* Fe3CoAl4 (P4/mmm): r2SCAN E_f -0.29 eV/atom
* cubic Mo3Pd25In4 (No. 221): r2SCAN average volume per atom 15.4 Å^3/atom
* rhombohedral SrCa2Te2I2 (No. 166), (0001) surface plane: r2SCAN γ_surf 0.02 J m⁻²
* tetragonal CaCrO4 (No. 141): r²SCAN+U rigidity modulus 31 GPa, Young's modulus E 83 GPa
* Y3Zr2Sn2Sb (Cmcm), (100) surface: r2SCAN (remark: on the Y side of (100), C next to Y, H to Y and Zr) energy barrier for dissociating gaseous CH4 on the surface (r²SCAN) 0.23 eV, ΔE‡_diss(CH4*, r²SCAN) 0.46 eV, r2SCAN transition-state energy for CH4 dissociation 0.23 eV
* monoclinic Sb5Se5S2 (No. 12): r²SCAN+rVV10 density 5.47 g cm⁻³, decomposition energy ΔE_d (compound minus competing phases) 87 meV per atom, E_coh 3.01 eV/atom, density of states at the Fermi level 0.19 per eV per atom
* orthorhombic Ga3AlN4 (No. 38): HSE06 hole Fermi surface complexity factor (HSE06) 1.4, HSE06 hole effective mass along the lightest direction 0.45 m0, largest principal hole effective mass (HSE06) 2.13 m0, minimum vertical separation between the two highest valence bands near the VBM (HSE06) 0.11 eV, assured hole complexity factor calculated with the HSE06 hybrid functional 1.4, assured HSE06 hole DOS effective mass 1.15 m0
* W2ReSi6 (Fmmm): r2SCAN rigidity modulus 180 GPa, Young's modulus E 430 GPa
* monoclinic Y2MgPtW2O12 (No. 4): r2SCAN bulk modulus 171 GPa
* tetragonal BeMoO4 (No. 82): r²SCAN+rVV10 magnetic moment 0.00 μB/atom
* triclinic Ge34Sb5 (No. 2), (0 0 1) surface plane: r2SCAN r2SCAN E_ads(H2O, molecular) -0.45 eV
* cubic La3NTe3 (No. 214): r2SCAN density 6.02 g cm⁻³, decomposition energy ΔE_d (compound minus competing phases) 409 meV per atom, E_coh 4.84 eV/atom
* triclinic Tl4SiCS6 (No. 2), (0 1 0) surface plane: r²SCAN+rVV10 γ_surf 0.27 J m⁻²
* NaSc36As32Te8 (P3m1): r²SCAN+rVV10 density 4.88 g cm⁻³, decomposition energy ΔE_d (compound minus competing phases) 31 meV per atom, E_coh 5.04 eV/atom, density of states at the Fermi level 0.16 per eV per atom
* orthorhombic TaNbMoBAs (No. 63): r²SCAN+rVV10 magnetic moment 0.00 μB/atom
* YCdScTe4 (Imma): r²SCAN+rVV10 average volume per atom 33.4 Å^3/atom